Simulation summary

La in place of Hf paired with a vacancy of O at the 180° domain wall on (100) in polar orthorhombic (Pca21) HfO2, with the tetragonal pattern reversed and the polar layers in register, charge +1, defect at (0, 0, 0) and (0.25, -0.25, -0.25) of the non-polar parent's cell, 3-fold O site, one defect per 51 Å² of wall, wall moving with oxygen crossing the cation plane by HSE06 on r²SCAN+rVV10 geometries (remark: not checked against measurements) → DW migration barrier, defect-free, same wall area 0.097 eV
Hf_Al at the 180° (10-10) domain wall in wurtzite AlN, the zigzag inversion boundary IDB*, charge +1, one defect per 93 Å² of wall, wall moving held flat by LDA on r²SCAN+rVV10 geometries (remark: not checked against measurements) → DW migration barrier, defect-free, same wall area 2.976 eV
N-site vacancy defect within a 180° ferroelectric domain wall lying in the (10-10) plane of wurtzite AlN, the zigzag inversion boundary IDB*, charge +3, one defect per 93 Å² of wall, wall moving held flat by HSE06 on r²SCAN+rVV10 geometries (remark: not checked against measurements) → DW migration barrier, defect-free, same wall area 3.071 eV
Ge_Al at the 180° (21-30) domain wall in wurtzite AlN, an IDB* with a kink every 2½ cells, whose step moves those kinks, charge +1, one defect per 82 Å² of wall by LDA on r²SCAN+rVV10 geometries (remark: not checked against measurements) → DW migration barrier, defect-free, same wall area 0.976 eV
proton bound to O at the 180° domain wall on (11-20) in R3c LiTaO3, the Y wall, charge +1, defect at (0.25, 0.625, 0.875) of the non-polar parent's rhombohedral cell, one defect per 81 Å² of wall by LDA on r²SCAN+rVV10 geometries (remark: not checked against measurements) → DW migration barrier, defect-free, same wall area 0.126 eV
Y on the Hf sublattice paired with a missing O atom at the 180° ferroelectric domain wall on (010) in polar orthorhombic (Pca2₁) Hf<sub>0.5</sub>Zr<sub>0.5</sub>O<sub>2</sub>, with the tetragonal pattern kept and the polar layers in register, cations ordered in planes that alternate along c, charge +1, defect at (0, 0, 0) and (-0.25, -0.25, -0.25) of the non-polar parent's cell, 3-fold O site, one defect per 53 Å² of wall, wall moving with oxygen staying in its cation tetrahedron by LDA on r²SCAN+rVV10 geometries (remark: not checked against measurements) → DW migration barrier, defect-free, same wall area 0.080 eV
a proton bound to N at the 180° domain wall on (10-10) in wurtzite GaN, the zigzag inversion boundary IDB*, charge +1, one defect per 99 Å² of wall, wall moving held flat by LDA on r²SCAN+rVV10 geometries (remark: not checked against measurements) → DW migration barrier, defect-free, same wall area 3.459 eV
Al in place of Hf at the 180° domain wall on (010) in polar orthorhombic (Pca21) Hf0.5Zr0.5O2, with the tetragonal pattern kept and the polar layers in register, cations ordered in planes that alternate along c, charge -1, defect at (0, 0, 0) of the non-polar parent's cell, one defect per 53 Å² of wall, wall moving with oxygen staying in its cation tetrahedron by HSE06 on r²SCAN+rVV10 geometries (remark: not checked against measurements) → DW migration barrier, defect-free, same wall area 0.145 eV
La in place of Zr paired with a vacancy of O at the 180° domain wall on (010) in polar orthorhombic (Pca21) ZrO2, with the tetragonal pattern reversed and the polar layers in register, which is locally Pbca, charge +1, defect at (0, 0, 0) and (0.25, -0.25, -0.25) of the non-polar parent's cell, 3-fold O site, one defect per 54 Å² of wall, wall moving with oxygen crossing the cation plane by LDA on r²SCAN+rVV10 geometries (remark: not checked against measurements) → DW migration barrier, defect-free, same wall area 0.690 eV
substitutional Sc on the Al site with a paired N vacancy at the 180° domain boundary on the (21-30) plane in wurtzite AlN, an IDB* with a kink every 2½ cells, whose step moves those kinks, charge +1, defect at (0.333, 0.667, 0) and (0.333, 0.667, 0.5) of the non-polar parent's cell, one defect per 82 Å² of wall by PBEsol on r²SCAN+rVV10 geometries (remark: not checked against measurements) → DW migration barrier, defect-free, same wall area 0.940 eV
F in place of O at the 180° domain wall on (010) in polar orthorhombic (Pca21) Hf0.5Zr0.5O2, with the tetragonal pattern reversed and the polar layers in register, which is locally Pbca, cations ordered in planes that alternate along c, charge +1, defect at (0.25, 0.25, 0.25) of the non-polar parent's cell, 4-fold O site, one defect per 53 Å² of wall, wall moving with oxygen crossing the cation plane by r²SCAN on r²SCAN+rVV10 geometries (remark: not checked against measurements) → DW migration barrier, defect-free, same wall area 0.774 eV
substitutional F atom occupying the O site at the (11-20) wall between 180° domains in R3c LiNbO<sub>3</sub>, the Y wall, charge +1, defect at (0.625, 0.875, 0.25) of the non-polar parent's rhombohedral cell, one defect per 82 Å² of wall by r²SCAN on r²SCAN+rVV10 geometries (remark: not checked against measurements) → DW migration barrier, defect-free, same wall area 0.214 eV
H-doped 180° (100) domain wall (H on the O site) in the polar orthorhombic Pca2_1 phase of HfO<sub>2</sub>, with the tetragonal pattern reversed and the polar layers in register, charge +1, defect at (0.25, 0.75, 0.25) of the non-polar parent's cell, 3-fold O site, one defect per 51 Å² of wall, wall moving with oxygen crossing the cation plane by HSE06 on r²SCAN+rVV10 geometries (remark: not checked against measurements) → DW migration barrier, defect-free, same wall area 0.097 eV
Nd-doped 180° (010) domain wall (Nd on the Hf site) in the polar orthorhombic Pca2_1 phase of Hf<sub>0.5</sub>Zr<sub>0.5</sub>O<sub>2</sub>, with the tetragonal pattern reversed and the polar layers in register, which is locally Pbca, cations ordered in planes that alternate along c, charge -1, defect at (0, 0, 0) of the non-polar parent's cell, one defect per 53 Å² of wall, wall moving with oxygen crossing the cation plane by r²SCAN on r²SCAN+rVV10 geometries (remark: not checked against measurements) → DW migration barrier, defect-free, same wall area 0.774 eV
a vacancy of O at the 180° domain wall on (100) in polar orthorhombic (Pca21) HfO2, with the tetragonal pattern kept and the polar layers in register, charge +2, defect at (0.25, 0.75, 0.25) of the non-polar parent's cell, 3-fold O site, one defect per 51 Å² of wall, wall moving with oxygen staying in its cation tetrahedron by LDA on r²SCAN+rVV10 geometries (remark: not checked against measurements; depends on the cell's width) → DW migration barrier, defect-free, same wall area 0.316 eV
K-doped tetragonal PbTiO<sub>3</sub> (K on the Pb site at a head-to-tail 90° (101) domain wall), charge -1, defect at (0, 0, 0) of the non-polar parent's cell, one defect per 89 Å² of wall by r²SCAN on r²SCAN+rVV10 geometries (remark: not checked against measurements; a lower bound) → DW migration barrier, defect-free, same wall area 0.047 eV
a proton bound to O at the head-to-tail 90° domain wall on (101) in tetragonal PbTiO3, charge +1, defect at (0.5, 0, 0.5) of the non-polar parent's cell, one defect per 89 Å² of wall by PBEsol on r²SCAN+rVV10 geometries (remark: not checked against measurements; a lower bound) → DW migration barrier, defect-free, same wall area 0.047 eV
Ga in place of Zn at the 180° domain wall on (21-30) in wurtzite ZnO, an IDB* with a kink every 2½ cells, whose step moves those kinks, charge +1, one defect per 89 Å² of wall by r²SCAN on r²SCAN+rVV10 geometries (remark: not checked against measurements) → DW migration barrier, defect-free, same wall area 0.486 eV
Gd substituting for Hf at a (011)-oriented head-to-tail 90° domain wall in ferroelectric orthorhombic HfO<sub>2</sub> (Pca21), a twin that exchanges b and c, by the operation (a,c,b), charge -1, defect at (0.5, 0.5, 0) of the non-polar parent's cell, one defect per 74 Å² of wall, wall moving with oxygen staying in its cation tetrahedron by r²SCAN+rVV10 (remark: not checked against measurements) → DW migration barrier, defect-free, same wall area 0.069 eV
La on the Hf sublattice paired with a missing O atom at the 180° ferroelectric domain wall on (010) in polar orthorhombic (Pca2₁) Hf<sub>0.5</sub>Zr<sub>0.5</sub>O<sub>2</sub>, with the tetragonal pattern kept and the polar layers in register, cations ordered in planes that alternate along c, charge +1, defect at (0, 0, 0) and (0.25, -0.25, -0.25) of the non-polar parent's cell, 3-fold O site, one defect per 53 Å² of wall, wall moving with oxygen staying in its cation tetrahedron by HSE06 on r²SCAN+rVV10 geometries (remark: not checked against measurements) → DW migration barrier, defect-free, same wall area 0.145 eV
W-doped 180° (010) domain wall (W on the Hf site) in the polar orthorhombic Pca2_1 phase of HfO<sub>2</sub>, with the tetragonal pattern reversed and the polar layers in register, which is locally Pbca, charge +2, defect at (0, 0, 0) of the non-polar parent's cell, one defect per 53 Å² of wall, wall moving with oxygen crossing the cation plane by HSE06 on r²SCAN+rVV10 geometries (remark: not checked against measurements) → DW migration barrier, defect-free, same wall area 0.930 eV
Zn_Al at the 180° (21-30) domain wall in wurtzite AlN, an IDB* with a kink every 2½ cells, whose step moves those kinks, charge -1, one defect per 82 Å² of wall by LDA on r²SCAN+rVV10 geometries (remark: not checked against measurements) → DW migration barrier, defect-free, same wall area 0.976 eV
paired Sc_Al and O_N substituents at the 180° DW on (21-30) in wz-AlN, an IDB* with a kink every 2½ cells, whose step moves those kinks, charge +1, defect at (0.333, 0.667, 0) and (-0.333, 0.333, 0) of the non-polar parent's cell, one defect per 123 Å² of wall by PBEsol on r²SCAN+rVV10 geometries (remark: not checked against measurements) → DW migration barrier, defect-free, same wall area 1.397 eV
vacancy on the O sublattice at the 180° ferroelectric domain wall on (010) in polar orthorhombic (Pca2₁) Hf<sub>0.5</sub>Zr<sub>0.5</sub>O<sub>2</sub>, with the tetragonal pattern kept and the polar layers in register, cations ordered in planes that alternate along c, charge +2, defect at (0.25, 0.75, 0.25) of the non-polar parent's cell, 3-fold O site, one defect per 53 Å² of wall, wall moving with oxygen staying in its cation tetrahedron by PBEsol on r²SCAN+rVV10 geometries (remark: not checked against measurements) → DW migration barrier, defect-free, same wall area 0.127 eV